We ran HSE06 on V_Al near the SiO2/Al0.25Ga0.75N interface on the polar faces of Al0.25Ga0.75N (1.4 Å into the Al0.25Ga0.75N from interface 2, the N face, (000-1), of Al0.25Ga0.75N against SiO2, at a site bonded to 4 N) (remark: one site in one model) and found that its net spin moment (charge state -2) is 1 μB, its shortest distance across the vacancy, N-N (charge state -2) is 3.45 Å and its largest Hirshfeld spin of one atom, on N (charge state -2) is 0.77 μB.

When an O vacancy with 2 N in place of 2 O beside it near the interface of amorphous Al2O3 on amorphous InGaZnO4 (6.4 Å into the amorphous InGaZnO4 from interface 1) is calculated with r2SCAN (remark: one site in one model; the glass itself may hold the carrier; includes a wider rearrangement of the stack; an unsure charge correction; the same calculation in HSE06 missed its lab check), the transition level above valence band of amorphous InGaZnO4 (+5/+4) is 0.48 eV.

We ran RPBE on an ordered alloy with Bi substituting for 1 of 16 Ge atoms in germanium (space group Fd-3m, #227) (neutral Ge15Bi cell of symmetry F-43m, in tension along [111], other stresses relaxed) and found that its true tensile stress (at 15% tensile strain) is 8.52 GPa, its true tensile stress (at 16.2% tensile strain) is 8.63 GPa, its true tensile stress (at 17% tensile strain) is 8.63 GPa, its true tensile stress (at 17.5% tensile strain) is 8.55 GPa, its true tensile stress (at 18.1% tensile strain) is 8.50 GPa and its true tensile stress (at 18.8% tensile strain) is 8.06 GPa.

We ran HSE06 on r2SCAN+rVV10 geometries on (Zn, Mo):ZrO2, antipolar orthorhombic Pbca, Zn/(all cations) = 6.25%, Mo/(all cations) = 6.25% (stress-free, one quasi-random Zr28Zn2Mo2O64 cell) (remark: not checked against measurements) and found that its energy relative to the polar Pca21 phase is 5.5 meV per formula unit.

We ran LAK on r2SCAN geometries on an O atom (neighbours Ga at 1.82 Å (which has 4 O), Zn at 1.93 Å (3 O), Zn at 1.95 Å (4 O); 3.51 Å from the defect) at an O vacancy holding one H (charge 0; as H on metal; the missing O was bonded to 4 Zn; nearest metals Zn at 2.0 Å, Zn at 2.0 Å, Zn at 2.1 Å, Zn at 2.3 Å and Zn at 3.5 Å) in gallium zinc oxide (amorphous, 1 Ga per 5 Zn) (remark: not checked against measurements; a learned potential made the glass; it may ionize in a larger cell; this form is never the stable one in HSE06) and found that its isotropic ¹⁷O hyperfine coupling is -67.6 MHz, its principal ¹⁷O hyperfine value (smallest in size) is -57.9 MHz, its principal ¹⁷O hyperfine value (middle in size) is -58.3 MHz and its principal ¹⁷O hyperfine value (largest in size) is -86.6 MHz.

When the band of the skeletal bend at N bonded to two C and two Rh (mixed with the rock of CH3 bonded to N; symmetric Rh-N stretch of N bonded to two C and two Rh; one mode per cell) at the reacting site after the step SiMe3(NMe2) → SiMe3* + NMe2* on bare (111)-oriented Rh (1.0 nm² cell) is calculated with r2SCAN+rVV10 (remark: not checked against measurements; the product may have lower forms), the infrared intensity (per cell, field normal to the surface) is 0.0 km/mol.

We ran r2SCAN+rVV10 on the reaction O-H* + (O)2Zr(NMe2)2* → (O)3Zr(NMe2)* + HNMe2 (later ligand exchange; following O-H* + Zr(NMe2)4 → O-Zr(NMe2)3* + HNMe2 and then O-H* + O-Zr(NMe2)3* → (O)2Zr(NMe2)2* + HNMe2; the grafted Zr is bonded to three O of the surface) on hydroxylated monoclinic HfO2(001), with 7.6 bridging OH per nm² (1.06 nm² cell) and found that its zero-point correction to the activation barrier is -0.12 eV.

When atomic F adsorbed on Si-terminated tetragonal WSi2(112) precovered with 4.8 O per nm² (1.24 nm² cell) is calculated with optB88-vdW//rev-vdW-DF2 (remark: the same calculation in rev-vdW-DF2 missed its lab check on clean surfaces; the surface itself rearranges), the adsorption energy (negative if bound) is -5.90 eV and the change in adsorption energy from the clean surface (positive if weaker) is -0.27 eV.

We ran TASK on r2SCAN geometries on cubic BN (F-43m) with S on 6.25% of the N sites (5.3×10²¹ cm⁻³) (periodic array of neutral dopants, at the undoped r2SCAN lattice, no spin-orbit coupling) (remark: the same calculation in HSE06 missed its lab check) and found that its calculated change in the band gap on doping (between the host-like band edges) is -0.588 eV.

When an O atom (neighbours Ga at 1.91 Å (which has 5 O), In at 2.09 Å (6 O), In at 2.11 Å (5 O)) in amorphous In-Ga oxide (In:Ga = 1:1) (defect-free, quenched sample 5, 1 eV broadening, energy scale calibrated to ZnO's measured peak) is calculated with LAK with a full core hole on r2SCAN geometries (remark: such values missed their lab check; a learned potential made the glass), the onset of the O K-edge absorption (where the cross-section reaches 0.25 Mb) is 531.53 eV, the centroid of the O K-edge absorption (over 528 to 548 eV) is 538.63 eV, the peak energy of the O K-edge absorption (1st of 2 peaks) is 532.9 eV and the peak energy of the O K-edge absorption (2nd of 2 peaks) is 540.0 eV.

We ran optB88-vdW//rev-vdW-DF2 on the reaction MoO2(acac)2* → MoO(acac)2* + O* on Mo(321) precovered with 5.4 Al per nm² (1.67 nm² cell, acac: acetylacetonate) (remark: the same calculation in rev-vdW-DF2 missed its lab check on clean surfaces' barriers) and found that its activation barrier from the adsorbed reactant is 0.90 eV and its energy of the transition state relative to the gas-phase reactant is -5.25 eV.

We ran ωB97X-D3(BJ) on the transition state of the gas-phase protolysis SiH(N(CH3)2)3 + N2H4 → SiH(N(CH3)2)2(NHNH2) + HN(CH3)2 (singlet path) and found that its H-N distance (forming bond) is 1.25 Å and its H-N Mayer bond order (forming bond) is 0.50.

We ran B3LYP-D4/C-PCM on the first transition state in the aqueous oxidation of the Ge-Si bond of Ge(OH)2-Si on an edge of a ten-atom cage cut from silicon and capped with H, as on a (100) face, with Si elsewhere (a cluster model of SiGe) by H2O2 (3 further explicit waters, etchant at 1 mol/L, multistep oxidation; at this point: Si-O forms and 2 H transfers) and found that its Ge-Si distance (bond to the leaving group) is 2.411 Å and its magnitude of the imaginary frequency is 346 cm-1.

We ran DLPNO-CCSD(T)/CBS//B3LYP-D4 plus ωB97M-V/SMD solvation on Si–O bond cleavage in Si(OH)3-OH via acid hydrolysis with H3O⁺ in water (2 further explicit waters, etchant at 1 mol/L, associative path) (remark: this method missed its lab check; probably too high, as the hydronium must stay beside the bond) and found that its Gibbs energy barrier at 25 °C (largest rise from the reactants or any minimum reached first) is 60.8 kJ/mol and its log10 of the Eyring rate per bond in s⁻¹ (25 °C, 1 mol/L of etchant) is 2.1.

We ran TASK on an oxygen vacancy near the a-Al2O3/β-Ga2O3(-201) interface (3.3 Å into the β-Ga2O3 from interface 1, at a site bonded to 3 Ga) (remark: one site in one model; the same calculation in HSE06 missed its lab check) and found that its transition level above valence band of β-Ga2O3 (+2/0) is 2.32 eV.

We ran RPBE//r2SCAN+rVV10 on the reaction NiCl2(py)2* + 2 H* (on O) → Ni vacancy holding 2 H + NiCl2(py)2(g) (py = pyridine) at a top Ni atom (originally bonded to 5 O) on bare NiO(100) (1.38 nm² cell) (remark: not checked against measurements; a structure isn't fully relaxed; another spin state is close in energy) and found that its desorption energy of the etch product is -0.06 eV.

We ran HSE06 on substitutional La on the Al site paired with substitutional C on the Al site in α-aluminium oxide (space group R-3c, #167) (charge -2, spin 1/2, about C1 symmetry, nucleus: C with 2 O at 1.41 to 1.43 Å, 1 Al at 2.11 Å and 1 La at 2.78 Å, part of the defect and with the most spin) and found that its principal ¹³C hyperfine value (smallest in size) is 159 MHz, its principal ¹³C hyperfine value (middle in size) is 163 MHz, its principal ¹³C hyperfine value (largest in size) is 414 MHz and its core-polarization part of the isotropic ¹³C hyperfine coupling is -91.4 MHz.

When an extra Na atom in amorphous Ru50Ti50 (relaxed from the largest voids, mean over sites) is calculated with RPBE on r2SCAN geometries (remark: the same calculation in r2SCAN missed its lab check; a learned potential made the glass; single hops understate the barrier to diffusion), the barrier of the easiest single hop is 0.69 eV.

When the reaction Al* + F* + Hhfac(g) → Al(hfac)* + HF(g) at a top Al atom (originally bonded to 6 F) on sixfold-coordinated site on the α-AlF3 (01-12) surface (1.92 nm² cell) is calculated with rev-vdW-DF2//r2SCAN+rVV10 (remark: not checked against measurements), the reaction energy of the ligand's uptake is -0.86 eV.

When antipolar orthorhombic (Pbca) Hf0.5Zr0.5O2 with Ca on 6.25% of the cation sites and compensating vacancies on 3.12% of the O sites (clamped to the polar phase's (111) plane at -2% biaxial strain, in its own lowest orientation, one quasi-random Hf15Zr15Ca2O62 cell) is calculated with r2SCAN+rVV10, the volume per cation site is 33.12 Å³ and the mean in-plane stress (positive if tensile) is -6.0 GPa.

We ran HSE06 on substitutional Au on the Zn site in zinc(II) selenide (in its lowest form at each charge) (remark: not checked against measurements) and found that its transition level above the valence band top at a hydrostatic volume change of -1.5% (+1/0) is 0.107 eV, its transition level above the valence band top at a hydrostatic volume change of +1.5% (+1/0) is 0.132 eV, its transition level above the valence band top at -2% biaxial strain in the (001) plane in the most favourable orientation (+1/0) is 0.083 eV, its transition level above the valence band top at -1% strain under uniaxial stress along [110] in the most favourable orientation (+1/0) is 0.060 eV and its transition level above the valence band top at +1% strain under uniaxial stress along [110] in the most favourable orientation (+1/0) is 0.110 eV.

When a single Ni adatom at a triangular-microfacet step edge (B step) on the (111) face of Al is calculated with r2SCAN+rVV10 (remark: the adatom is metastable, as it's lower once it enters or rearranges the surface), the distance to the nearest Al atom (at the step's foot) is 2.22 Å and the magnitude of its Hirshfeld spin moment (at the step's foot) is 0.00 μB.

When a Zn atom (neighbours O at 1.91, 2.02 and 2.03 Å; H at 1.54 Å; nearest metal Ga at 3.04 Å; 1.54 Å from the defect) at an O vacancy with one H 3.3 Å away (charge -1; as H on metal; the missing O was bonded to 2 Ga and 1 Zn; the metals nearest to the vacant site are Ga at 1.6 Å, In at 2.0 Å, Ga at 2.2 Å, Zn at 3.3 Å and In at 3.7 Å) in amorphous multicomponent oxide with In, Ga and Zn cations in a mole ratio of 10:1:1 is calculated with HSE06 ΔSCF on r2SCAN geometries (remark: not checked against measurements; a learned potential made the glass; it may ionize in a larger cell; metals trap two of the electrons, and in HSE06 such forms are almost never as stable as charge +1; includes a lasting rearrangement of the glass; without the cell's charged background, about 0.2 eV higher per unit of positive charge), the core-level Zn 2p binding-energy shift (relative to its element's mean in the defect-free film) is -0.20 eV.

When substitutional Si on the Ga site paired with substitutional Be on the Ga site in beta-gallia (charge +1, spin 1/2, on the Ga site with 4 O at a mean 1.84 Å and the Ga site with 4 O at a mean 1.84 Å, about Cs symmetry, nucleus: Si with 4 O at 1.64 to 1.65 Å, part of the defect, 3.22 Å from the atom with the most spin) is calculated with DD-PBE0 on HSE06 geometries, the net spin on the atom (in its Voronoi cell) is -0.001 electrons.

We ran PBEsol on HSE06 geometries on substitutional Ag on the Hf site in hafnium zirconate (space group Pc, #7) (polar orthorhombic phase, Hf and Zr in alternate (001) planes, charge -2, spin 1/2, about C1 symmetry, nucleus: Hf with 7 O at 2.05 to 2.26 Å, 3.7 Å from the atom with the most spin) (remark: hardly checked against measurements for such a metal; the isotropic part lacks core polarization) and found that its isotropic ¹⁷⁷Hf hyperfine coupling a is 3.37 MHz and its axial ¹⁷⁷Hf hyperfine coupling b (A∥ = a + 2b) is 0.98 MHz.

When the reaction S-S + H2O → S-OH + H-S of one molecule with one S-S bond in amorphous phase of GeS2 (at one 2.06 Å bond picked for a low transition state, with the attacked S bonded to 1 S and 1 Ge, and the leaving S to 1 S and 1 Ge at an angle of 100° to the bond) is calculated with PBE0-D3(BJ) on r2SCAN+rVV10 geometries (remark: barely checked against measurements; a learned potential made the glass; other bonds change too; probably about 0.2 eV too low, to judge by coupled cluster on molecules; the highest of 2 saddles), the transition-state energy (relative to the free gas and the empty glass) is 1.87 eV and the activation barrier (from the molecule's lowest state beside the bond) is 2.28 eV.

When Al substituted for Si at the coincidence interface of tetragonal MoSi2(110) and the Ru(0001) surface (one solute atom per 1.24 nm², matched at 7:19 surface cells, rotated by 4.2°, Ru strained by 1.6% and 1.3%) is calculated with PBEsol (remark: the same calculation in r2SCAN missed its lab check; an idealized interface, with no sites tried inside the Ru; the conductor would break within itself first), the Rice-Wang change in the work of separation per solute atom (negative if embrittling) (solute on the Ru fracture surface) is 0.68 eV.

We ran HSE06 on r2SCAN geometries on a Zn atom (bonded to 3 O; to 4 O without the defect; 3.78 Å from the defect) at an O vacancy (charge 0; the missing O was bonded to 1 In and 3 Zn; nearest metals Zn at 1.7 Å, Zn at 1.7 Å, Zn at 1.7 Å, In at 2.5 Å and In at 3.4 Å) in amorphous In-Zn oxide (In:Zn = 1:5) (remark: such values missed their lab check; a learned potential made the glass) and found that its quadrupole coupling C_Q of ⁶⁷Zn is 55.7 MHz.

We ran optB88-vdW//rev-vdW-DF2 on the reaction PtO(Cp)* → Pt(Cp)* + O* on Pt(111) (remark: the same calculation in rev-vdW-DF2 missed its lab check; an adsorbate's ring lies on the surface, and has nearly left its metal) and found that its activation barrier from the adsorbed reactant is 0.30 eV.

When substitutional Au on the Mo site in alpha-molybdic oxide (space group Pnma, #62) is calculated with r2SCAN+rVV10, the Bader charge of the Au atom (defect charge +1) is 1.51 e, the Bader charge of the Au atom (defect charge 0) is 1.35 e, the Bader charge of the Au atom (defect charge -1) is 1.38 e, the Bader charge of the Au atom (defect charge -3) is 1.41 e, the Bader charge of the Au atom (defect charge -4) is 1.15 e and the Bader charge of the Au atom (defect charge -5) is 0.78 e.

We ran LAK with a full core hole on r2SCAN geometries on an O atom (neighbours In at 2.08 Å (which has 4 O), In at 2.26 Å (4 O), In at 2.26 Å (6 O); 2.29 Å from the defect) at an O vacancy (charge 0; the missing O was bonded to 4 In; nearest metals In at 1.8 Å, In at 1.9 Å, In at 2.3 Å, In at 2.8 Å and Zn at 3.8 Å) in amorphous multicomponent oxide with In, Ga and Zn cations in a mole ratio of 3:1:1 (1 eV broadening, energy scale calibrated to ZnO's measured peak) (remark: not checked against measurements; a learned potential made the glass; the structure isn't a minimum in HSE06; includes a lasting rearrangement of the glass) and found that its peak cross-section of the O K-edge absorption (1st of 4 peaks) is 0.55 Mb, its peak cross-section of the O K-edge absorption (2nd of 4 peaks) is 0.75 Mb, its peak cross-section of the O K-edge absorption (3rd of 4 peaks) is 0.61 Mb and its peak cross-section of the O K-edge absorption (4th of 4 peaks) is 0.62 Mb.

We ran r2SCAN+rVV10 on the reaction Si-O + CH3OH → Si-OCH3 + H-O of one molecule with one Si-O bond in amorphous SiOCN with 11% H (modelled as Si40O40N18C10H14) (at one 1.68 Å bond picked for a low product, with the attacked Si bonded to 2 O, 1 N and 1 C, and the leaving O to 2 Si at an angle of 153° to the bond) (remark: the glass is a bond-switching model) and found that its calculated gap of the cell at Γ (before the molecule comes) is 4.68 eV, its calculated gap of the cell at Γ (with the molecule beside it, before it reacts) is 4.66 eV, its calculated gap of the cell at Γ (at the transition state) is 4.61 eV and its calculated gap of the cell at Γ (in the product) is 4.69 eV.